DFT results

compound & symmetry & system & method & result \\
\hline
spinel CuS4V2 & - & - & PBEsol & density of states within about 0.4 eV of the Fermi level 0.808 states/eV per atom; spin polarisation near the Fermi level 66.76 %; largest spin moment on one atom 1.317 μB \\
LuNi4P2 & P42/mnm & +0.75% biaxial strain in the (100) plane & PBEsol & density of states within about 0.4 eV of the Fermi level 0.679 states/eV per atom; energy relative to the unstrained cell 1.203 meV/atom; mean in-plane stress, positive in tension 2.138 GPa \\